Computed values

L21 InCu2Ti, neutral Ti-on-In antisite defect (Ti_{In}), 32-atom cell, from the pure elements; MACE-MPA-0 (machine-learned potential); formation energy E_f 0.65 eV
Si7CGe6 [R3], neutral O interstitial defect (O_{i}), 28-atom cell; r²SCAN0; calculated HOMO-LUMO energy gap ΔEHL 1.920 eV
(100) Zn3Mg2Te5 surface [I-4m2], 6.6 Å film; DFT-PBEsol; ionization potential 5.21 eV
(100) Fe2YGeP surface [I4mm], 5.8 Å film; DFT (r2SCAN); net magnetic moment μ 0.97 Bohr magnetons per atom
(110) Pt5Fe4Nb surface [P4/mmm], 7.7 Å film; DFT (r2SCAN); surface energy σ 2.36 J/m2
(010) GaPd2Sr2 surface [C2/c], 11.9 Å film; hybrid DFT (HSE06) (remark: doubtful: it includes the strain energy of another functional's geometry); surface energy σ 0.82 J/m2
Ag6Au8Pt [R-3], neutral missing Au atom (V_{Au}) (next to 6 Ag and 7 Au), 30-atom cell; DFT (LDA); density of states within about 0.4 eV of the Fermi energy 0.282 states/eV per atom
(100) K3OBr surface [P4/mbm], 14.5 Å film; HISS; electron affinity (EA) 0.61 eV
Ti6CO2 [Pnnm]; MACE-MPA-0 (machine-learned potential); formation energy from the elements -1.50 eV per atom
V2Ti5HfN4 [Pm], Mo incorporated on the vanadium sublattice (Mo_{V}) (site 1 of 2), 16.7% Mo; hybrid DFT (HSE06); density of states within about 0.4 eV of the Fermi energy 0.351 states/eV per atom
Zr4Nb2C3N3 [C2/m], W substituting for Zr, 1 in 12; vdW-DF3-opt1; density of states within about 0.4 eV of the Fermi energy 0.285 states/eV per atom
Al4GaPAs4 [Cm]; DFT (LDA) (remark: doubtful: it includes the strain energy of another functional's geometry); formation energy from the elements -0.45 eV per atom
(100) Pd2YSi surface [Pnma], 10.9 Å film; hybrid DFT (HSE06) (remark: doubtful: it includes the strain energy of another functional's geometry); surface energy σ 1.71 J/m2
AgSe3I [Pmna], Br incorporated on the Se sublattice (Br_{Se}) (3-fold site), 1 in 24; DFT-PBEsol (remark: doubtful); energy of substitution 0.65 eV
SnGeSe2S [P21]; PET-MAD-S 1.6 (machine-learned potential) (remark: doubtful: it includes the strain energy of another functional's geometry); formation energy referenced to the P21/c phases of SnGeSe3 and SnGeS3 4.877 meV/atom
Ba2AuInO4 [P4/mmm], Hg substituting for Au, 1 in 4; hybrid DFT (HSE06); calculated largest gap near EF 1.149 eV; calculated HOMO-LUMO energy gap ΔEHL 0.599 eV; total spin moment ms of the cell 1 μB; maximum site-projected spin moment 0.235 μB
(110) Ni5Fe surface [P4/mmm], 10.4 Å film; DFT (r2SCAN); net magnetic moment μ 1.08 Bohr magnetons per atom
(10-10) β-Nb2C surface, 20.2 Å film; vdW-DF3-opt1 (remark: doubtful: it includes the strain energy of another functional's geometry); surface energy σ 3.25 J/m2
Cs2CdSnTe4 [I-42m]; rSCAN; calculated electronic band gap 1.32 eV
NbTe4 [P4/mcc], (100) surface, 13.0 Å film; DFT (r2SCAN); nearest-neighbor distance averaged over all atoms 2.893 Å; separation of the film's two opposite outermost atomic planes 10.76 Å; minimum interatomic distance 2.862 Å
CuI3 [P-1]; SCAN+rVV10; density of states within about 0.4 eV of the Fermi energy 0.523 states/eV per atom
Ti2IrAl3 [P63/mmc], Ag substituting for Ir, 1 in 6; DFT (r2SCAN); unit cell dimension a 5.165 Å; lattice parameter c 8.123 Å; average nearest-neighbor distance at the 6-coordinate dopant site 2.587 Å; relative change in volume per atom 0.909 %
In3Ga2P5 [I-4m2], (100) surface, 8.0 Å film; hybrid DFT (HSE06); calculated electronic band gap 1.90 eV
TaW3S2Se6 [Pm], neutral Se vacancy (site 3 of 6), 24-atom cell, from the pure elements; DFT (r2SCAN) (remark: doubtful: it includes the strain energy of another functional's geometry); formation energy E_f 2.50 eV
Y3PSb2 [I4/mmm], (110) surface, 11.9 Å film; hybrid DFT (HSE06) (remark: doubtful: it includes the strain energy of another functional's geometry); surface energy σ 0.55 J/m2
Pt2YLa [Amm2]; optB88-vdW; density of states within about 0.4 eV of the Fermi energy 0.678 states/eV per atom
V2Ba2O7 [P-1], Ti incorporated on the vanadium sublattice (Ti_{V}) (5-fold site), 1 in 8; TM; total spin moment ms of the cell 1 μB; maximum site-projected spin moment 0.594 μB
MoHfSb4 [Cm]; DFT (LDA); calculated electronic band gap 0.00 eV
FeTl3Cl5 [Fmmm], Mn incorporated on the Tl sublattice (Mn_{Tl}) (9-fold site), 1 in 12; HLE17 (remark: doubtful); total spin moment ms of the cell 10 μB; maximum site-projected spin moment 4.535 μB
LiNa2Cs2Br5 [C2/m]; hybrid DFT (HSE06); formation energy from the elements -1.78 eV per atom
ZnCaSrN2 [I4mm]; DFT (r2SCAN); Hill-averaged shear modulus GH 41.17 GPa; Young's modulus (Voigt–Reuss–Hill average) 105.2 GPa; elastic modulus C11 138.6 GPa; elastic modulus C12 32.26 GPa; elastic modulus C13 43.73 GPa; elastic modulus C33 205.3 GPa
AlFe2, thin (0001)-oriented layer, about 10 Å thick ({111} on the underlying cubic axes), with Cr for the outermost Fe; DFT-PBEsol; density of states within about 0.2 eV of the Fermi energy 0.741 states/eV per atom; spin polarization near EF 16.59 %; maximum site-projected spin moment 3.305 μB